Calculated properties

Crystal & System & Functional & Density of states within about 0.4 eV of the Fermi level [states/eV per atom] \\
\hline
A15 Cr3Ge & gallium substitutional on chromium, 1 out of 24 & LDA & 0.806 \\